Simulation summary

Within HSE06, a thin film exposing the (112̄0) face of SrMg₂CO (~8 Å thick, indexed on the ordered crystal's axes, outermost Sr replaced by Pb) is found to have a calculated smallest direct gap of 1.217 eV.
Within PBE, the Vac_Al⁰ defect in intermetallic TiNi₂Al [#225] (32-atom supercell) is found to have a mean outward shift of the defect site's first shell of neighbours of -0.004 Å and a largest shift of a host atom of 0.039 Å.
Within PBE, Pb₄SOSeTe [#10] is found to have a highest zone-centre vibration of the computed cell of 284.6 cm⁻¹.
The Vac_Fe⁰ defect in intermetallic Fe₃Sn [#194] (24-atom supercell) was studied in PBEsol, where its mean outward shift of the defect site's first shell of neighbours equals -0.015 Å and its largest shift of a host atom equals 0.137 Å.
Within r2SCANh, normal spinel magnesium orthostannate [#227] is found to have a calculated widest gap near the Fermi level of 3.500 eV and a calculated gap between filled and empty levels of 3.500 eV.
An atomically thin sheet of Tl₂O (thallous oxide) [#166] (2 layers thick) was studied in PBE+D4, where its electron affinity equals 3.7 eV.
The (111) facet of AuCu3-type ScIn₃ (10.3 Å slab) was studied in WC, where its work function equals 3.9 eV.
Within PW91, the Vac_N⁰ defect (next to 3 In and 3 Sc) in Sc₃In₂N₅ (scandium indium nitride) [#12] (30-atom supercell, referenced to the pure elements) (remark: doubtful: it includes the strain energy of another functional's geometry) is found to have a defect formation energy of 2.5 eV.